Simulation summary

| formula | symmetry | case | theory | remark | result |
|---|---|---|---|---|---|
| cubic Sr-Ir compound Sr2Ir(110) slab | Fm-3m | 12.6 Å film | r2SCAN | - | E_surf 0.70 J/m2 |
| Cd3Hg3S5Te | P3m1 | Ga substituting for Hg (site 3 of 3), 1 in 9 | r2SCAN | doubtful | net spin magnetisation per cell 0.333 μ_B; largest local spin magnetic moment μ_spin 0.027 μ_B |
| orthorhombic SrAgAl2Si (strontium silver aluminum silicide) | Imm2 | (010) surface plane, 6.6 Å film | r2SCAN+SOC | - | work function Φ 3.70 eV |
| Sn2S3 (tin sulfide) | - | neutral Sn vacancy (6-fold site) in a sheet, 30-atom cell | HISS | doubtful | conduction band minimum below the vacuum level 4.21 eV |
| hexagonal Nb3GaC2 (niobium gallium carbide) | P6_3/mmc | Zn on the Ga site, 1 in 8 | SevenNet-l3i5 (machine-learned potential) | - | substitution energy E_sub 0.48 eV |
| tetragonal Ti-Pt-Al compound TiPtAl5 | P4/mmm | - | r2SCAN+rVV10 | - | DOS within ~0.4 eV of EF 0.443 states/eV per atom |
| tetragonal Rh-Pt compound Rh2Pt | I4/mmm | neutral Pt antisite on the Rh site, 27-atom cell | r2SCAN | - | mean outward NN displacement Δr around the defect 0.017 Å; maximum change in position of a host atom 0.019 Å |
| hexagonal Hf2NiAsP | P6_3/mmc | Pt on the Ni site, 1 in 6 | PBEsol | - | substitution energy E_sub 0.51 eV |
| rhombohedral InGaAl3Sb5 (indium gallium aluminum antimonide) | R3m | - | MACE-MPA-0 (machine-learned potential) | - | atomic volume 31.0 Å3/atom |
| hexagonal Au-Ag compound AuAg5(10-10) slab | P-62m | 12.9 Å film | r2SCAN | - | work function Φ 4.17 eV |
| SnPt2O6 | - | neutral O vacancy (next to 1 Pt and 2 Sn) in a sheet, 27-atom cell | r2SCAN | doubtful | ionization energy 7.02 eV |
| tetragonal Co-Ni-Cu-Al compound CoNiCu3Al5(110) slab | P4mm | 6.2 Å film | r2SCAN | doubtful | DOS within ~0.2 eV of EF 0.297 states/eV per atom; spin polarisation near the Fermi level -4.77 % |
| orthorhombic Zr2CuSi4 (zirconium copper silicide) | Cmcm | (001) surface plane, 5.5 Å film | PBEsol | - | work function Φ 4.34 eV |
| orthorhombic Mg-Pb-Nb-Ir compound Mg5PbNb2Ir8 | Cmmm | middle pair | LDA | doubtful: it includes the strain energy of another functional's geometry | pair binding energy (negative = bound) 0.575 eV |
| tetragonal La-Pd-In-Ga compound LaPdIn4Ga2 | P4/mmm | Cd on the In site, 1 in 16 | r2SCAN | - | DOS within ~0.4 eV of EF 0.291 states/eV per atom |
| orthorhombic NaO3 (sodium oxide) | Imm2 | (110) surface plane, 13.4 Å film | LDA | doubtful: it includes the strain energy of another functional's geometry | E_surf 0.20 J/m2 |
| tetragonal Ti-Ta-Ru-Al compound TiTa2Ru5Al2 | P4/mmm | - | SevenNet-0 (machine-learned potential) | - | formation enthalpy -0.67 eV per atom |
| SnPt2Se6 | P-31m | sheet, 2 layers | r2SCAN+D3(BJ) | - | cleavage energy Ecl 0.32 J/m2 |
| tetragonal Cs2TaCl4I2 | I4/mmm | - | r2SCAN+SOC | - | atomic volume 36.0 Å3/atom |
| orthorhombic Cd4SSe2Te | Pma2 | - | LMBJ | - | calculated max. energy gap near EF 1.651 eV; calculated energy separation between the highest filled and lowest empty states 1.651 eV |
| monoclinic Hf4SiC2 | P2_1/m | - | MS-B86bl | - | DOS within ~0.4 eV of EF 0.390 states/eV per atom |
| trigonal Pt3Pd3GeSi2 | P3 | neutral Pt vacancy, 27-atom cell, from the pure elements | SevenNet-l3i5 (machine-learned potential) | - | defect formation enthalpy ΔHf 0.95 eV |
| tetragonal Rb2AgAuH6 (rubidium silver gold hydride) | I4/mmm | - | PBEsol | - | formation enthalpy -0.15 eV per atom |
| Pb7Se4Te3 | Immm | neutral H interstitial, 28-atom cell, from the pure elements | HSE06 | doubtful: it includes the strain energy of another functional's geometry | defect formation enthalpy ΔHf 1.46 eV |